DFT results

Calculations on the Si DB (back-bond neighbors: 1 Ge, 1 O, 1 Si) near the SiO2/strained Si0.5Ge0.5(001) interface (in-plane lattice constant of Si) (0.7 Å into the Si0.5Ge0.5 from interface 2, total charge 0, reaction: Si-H + H′2 → Si-H′ + HH′) with HISS (remark: one path at one site in one model; the reactants have a lower arrangement; the products have a lower arrangement; the same calculation in HSE06 missed its lab check) yield a reaction energy, ΔE of 0.18 eV.
With HSE06 at r2SCAN's lattice, we obtain for carbon substituting for boron complexed with a vacancy on the boron sublattice in boron nitride (BN) (#216) (charge 0, Cs symmetry, atom: the defect's C, with 4 N as neighbours) a largest wavenumber from the one-atom partial Hessian (rest of the lattice frozen) of 1047 cm⁻¹.
Calculations on a free-standing (-111) film of 3 cation layers cut from monoclinic (P21/c) HfO2 (with 4 H2O taken up on each face per 44 Å² cell) with r2SCAN+rVV10 (remark: not checked against measurements) yield a mean nearest-neighbor cation–anion distance in cation layer 1 from the surface (two-face average) of 2.134 Å and a mean nearest-neighbor cation–anion distance in cation layer 2 from the surface (two-face average) of 2.126 Å.
Calculations on the band of the O-H stretch of weakly hydrogen-bonded OH bonded to Si (one mode per cell) at the reacting site after the step O-Hf(OMe)3* + H2S → O-Hf(OMe)2(SH)* + MeOH (earlier: Hf(OMe)4 monomer binds at O-H and loses OMe as MeOH) on α-cristobalite SiO2(101) with 4.9 single silanols per nm² (1.6 nm² cell) with r2SCAN+rVV10 (remark: not checked against measurements; the product may have lower forms) yield a per-cell infrared absorption intensity for light polarized normal to the surface of 160 km/mol.
Calculations on an O atom (bonded to 3 Ga; 3.10 Å from the defect) at an O vacancy (charge 0; the missing O was bonded to 3 Ga; nearest metals Ga at 1.6 Å, Ga at 1.8 Å, Ga at 2.1 Å, Ga at 3.1 Å and Ga at 3.3 Å) in amorphous Ga2O3 (a-Ga2O3) with r2SCAN (remark: such values missed their lab check; a learned potential made the glass) yield a ¹⁷O QCC (C_Q) of 4.37 MHz and an electric field gradient asymmetry parameter of 0.48.
With r2SCAN ΔSCF on r2SCAN+rVV10 geometries, we obtain for a C atom (in C6H8Ru; bonded to 2 H and 2 C; one of 2 alike) of reacted (benzene)(1,3-cyclohexadiene)ruthenium (split into C6H8Ru (on O and Ru) and C6H6 (with no bond to the surface)) on (0001) face of ruthenium with 25% of its hcp hollows filled by oxygen in a 2×2 superstructure (areal coverage of 0.99 per square nanometer) (remark: not checked against measurements; other products may be lower) a core-level C 1s binding-energy shift (relative to C bonded to 2 H and 2 C in gaseous Ru(C6H6)(chd), after adding the adsorbate-free surface's work function) of 0.35 eV, an initial-state part of the C 1s shift (relative to C bonded to 2 H and 2 C in gaseous Ru(C6H6)(chd), after adding the adsorbate-free surface's work function) of 2.01 eV and a final-state (screening) part of the C 1s shift (relative to C bonded to 2 H and 2 C in gaseous Ru(C6H6)(chd), after adding the adsorbate-free surface's work function) of -1.66 eV.
With PBEsol on HSE06 geometries, we obtain for beryllium substituting for aluminum complexed with lithium substituting for aluminum in wurtzite aluminum nitride (#186) (charge -1, spin 1, about C1 symmetry, nucleus: Al with 4 N at 1.88 to 1.89 Å, 1.89 Å from the atom with the most spin) (remark: the isotropic part lacks core polarization) an isotropic component of the aluminum-27 hyperfine interaction of -12.7 MHz and a b(²⁷Al) = (A∥ − A_iso)/2 of 0.51 MHz.
Calculations on Zr(NMe2)4 adsorbed on GaN(0001), with OH on three in four of the top Ga atoms and H2O on the rest (undissociated, 0.95 molecules/nm²) with HSE06-D3//r2SCAN+rVV10 (remark: not checked against measurements; the slab has an unscreened polarization field; the surface is metastable, as it has a lower form; at best metastable, as a reacted form is lower in r2SCAN+rVV10) yield an E_slab+ads − E_slab − E_ads,free of -1.19 eV.
With r2SCAN on r2SCAN+rVV10 geometries, we obtain for an N atom (bonded to 3 H, and to Si of the surface; donating 2 H bonds to Cl) of intact adsorbed NH3 on (100)-oriented Si0.5Ge0.5 in the 2×1 dimer reconstruction with one chemisorbed Cl at every dimer atom (areal coverage of 0.82 per square nanometer) (remark: one random arrangement of the alloy) a Bader charge on N in the ground state of -1.42 e, a Bader charge on N in the core-hole state, including the charge of the hole of -1.40 e and an adsorbate Bader electron gain in the core-hole state (overstates charge transfer) of 0.25.
With r2SCAN+rVV10, we obtain for monoclinic (P21/c) Hf0.5Zr0.5O2 with La on 6.25% of the cation sites and H on 3.12% of the anion sites (stress-free, one quasi-random Hf15Zr15La2O62H2 cell) an effective coordination of O atoms of 3.4, an average length of bonds to O of 2.142 Å, an effective coordination of H atoms of 2.8 and an average length of bonds to H of 2.071 Å.
Calculations on interstitial oxygen near the interface between amorphous HfO2 and the underlying amorphous InGa3Zn2O8 (d = 4.1 Å into a-HfO2 (interface 2), coordination 2 Hf + 1 O for charge 0 and 5 Hf for charge -2, Fermi level at the a-InGa3Zn2O8 valence-band maximum, μ from O2 molecules) with HISS (remark: one site in one model; its depth differs with its charge; not checked against measurements) yield a defect formation energy E_f for q = -1 of 3.98 eV.
With PBE0-D3(BJ) on r2SCAN+rVV10 geometries, we obtain for one Ar atom in non-crystalline GeO2 (most stable site in a single supercell, center 2.87 Å from the nearest unperturbed host atom, shortest guest–host distance d(Ar–O) = 2.99 Å) (remark: not checked against measurements; a learned potential made the glass) a dissolution energy (referenced to the free gas, negative if favorable) of -0.14 eV.
Calculations on a Zn atom (bonded to 5 O; to 4 O without the defect; 3.00 Å from the defect) at an O vacancy (charge +2; the missing O was bonded to 4 Zn; nearest metals Zn at 1.9 Å, Zn at 2.1 Å, Zn at 2.4 Å, Zn at 3.0 Å and Zn at 3.3 Å) in amorphous Ga-Zn mixed oxide with a molar Ga-to-Zn ratio of 1:2 with r2SCAN (remark: not checked against measurements; a learned potential made the glass; without the cell's charged background, about 0.2 eV higher per unit of positive charge; with the core hole its sign may differ) yield an initial-state Zn 1s core-level shift (CLS) from the mean Zn binding energy in the defect-free film of 0.33 eV and an initial-state contribution to the Zn 1s binding energy shift, referenced to the same atom with no defect present of -0.21 eV.
Calculations on the reaction CO* → C* + O* on Si-terminated TaSi2(10-12) precovered with 5.9 O per nm² (1.53 nm² cell) with r2SCAN+rVV10//rev-vdW-DF2 (remark: the same calculation in rev-vdW-DF2 missed its lab check on clean surfaces' barriers; the barrier may be too high, as the path starts above the reactants' lowest state; the surface itself rearranges) yield a transition-state destabilization relative to the clean surface, both energies referenced to the gas (positive = less stable) of 0.15 eV.
With r2SCAN, we obtain for V_N defect in the interface region of Si3N4 on GaN(1-100) (d = 6.3 Å from interface 2 into GaN, NN: 4 Ga) (remark: one site in one model; the same calculation in HSE06 missed its lab check) a thermodynamic charge transition level ε(+1/0) referenced to the GaN valence band maximum of 2.35 eV.
Calculations on the solution-phase oxidation by HO2⁻ of the Ge–Si linkage in GeH2F–SiH3 (a cluster mimicking SiGe, with water as solvent) (microsolvated by 3 additional H2O, c(etchant) = 1 mol/L, oxidation in multiple steps) with ωB97M-V/SMD//B3LYP-D4 (remark: this method missed its lab check; no saddle was found, so a constrained structure stands in for it) yield a TS3 free energy vs. free reactants (Ge-Si bond rupture, 25 °C) of -5.6 kJ mol⁻¹.